With r2SCAN+U, we obtain for F6 In1 Mo1 Tl2 [No. 59] a minimum molybdenum–fluorine bond distance d_min of 2.04 Å, a minimum indium–fluorine bond distance d_min of 2.32 Å and a minimum thallium–fluorine bond distance d_min of 2.65 Å. Calculations on BaPd8P2 [C2/m] with r²SCAN yield a real relative permittivity (n² − k²) at 633 nm of -1.1 and an imaginary permittivity ε″ at 633 nm of 20. With r²SCAN, we obtain for Cr2 N1 Zn1 [No. 160] a formation enthalpy of -0.35 eV atom⁻¹. With r²SCAN, we obtain for YRe4B4 [P42/nmc] a ħω_p (intraband, unscreened) of 3.41 eV, a smallest principal value of unscreened ħω_p of 1.95 eV, a lowest plasmon excitation energy of 22.08 eV, an opaque-surface solar absorptance α_sol of 39 %, a fraction of daylight transmitted by a 10-nm-thick film of 21 % and a hyperbolic spectral bandwidth Δ(ħω) of 0.00 eV. Calculations on Dy1 Fe6 Ga6 [No. 71] with r²SCAN yield a volume of 14.2 Å3/atom. With r²SCAN, we obtain for TiPdCuIn [F-43m] a bulk modulus K of 147 GPa. With r²SCAN, we obtain for B2 Ni5 Zn2 [No. 64] a spectral reflectance R(λ) at 450 nm of 52 %, a spectral reflectance R(λ) at 550 nm of 54 %, a spectral reflectance R(λ) at 633 nm of 56 % and a spectral reflectance R(λ) at 650 nm of 57 %. Calculations on Sr4Pt3Cu [Pmm2] with r²SCAN yield a volume of 26.7 Å3/atom. With r2SCAN shifted to the HSE06 gap, we obtain for Cl3 O10 Te2 Y5 [No. 12] a refractive index at 589 nm at 20° to the c axis of 1.94, a nb(589 nm) of 1.98 and an index of refraction at 20° to the a-axis for a wavelength of 589 nm of 2.03. With r²SCAN, we obtain for Li3 Pm2 S6 Y1 [No. 12] an effective mass of electrons of 0.48 m₀. Calculations on In1 Pt1 Te4 [No. 12] with r2SCAN+rVV10 yield an Im ε_inter at ħω = 0.5 eV of 26, an Im ε_inter at ħω = 0.75 eV of 29, an Im ε_inter at ħω = 1 eV of 28, an Im ε_inter at ħω = 1.25 eV of 32, an Im ε_inter at ħω = 1.5 eV of 30 and an Im ε_inter at ħω = 2 eV of 25. With r²SCAN, we obtain for C3 Pt2 Ti5 [No. 166] an average imaginary part of the interband relative permittivity (800–2500 nm) of 33. With r2SCAN+U, we obtain for Fe3 Ni1 O24 P6 Sn2 [No. 146] a Bader volume averaged over Ni sites of 8.9 Å³, a Bader volume averaged over Fe sites of 8.4 Å³, a Bader volume averaged over Sn sites of 10.9 Å³, a Bader volume averaged over P sites of 2.8 Å³ and a Bader volume averaged over O sites of 15.0 Å³. With r²SCAN, we obtain for lithium cuprate [No. 12] an elastic tensor component C44 of 59.6 GPa, an elastic tensor component C55 of 64.4 GPa, an elastic tensor component C66 of 28.3 GPa, an elastic tensor component C15 of 19.0 GPa, an elastic tensor component C25 of -4.9 GPa and an elastic tensor component C35 of 49.6 GPa. With r²SCAN, we obtain for SrMgPt2Ga2 [P-3m1] a spectral reflectance R(λ) at 450 nm of 43 %, a spectral reflectance R(λ) at 550 nm of 66 %, a spectral reflectance R(λ) at 633 nm of 58 % and a spectral reflectance R(λ) at 650 nm of 59 %. With r²SCAN, we obtain for Cu3 In1 [No. 139] a L* value of 80, an a* coordinate in CIELAB color space of 9, a colour coordinate b* of 2 and a chroma in the CIE L*a*b* colour space of 9.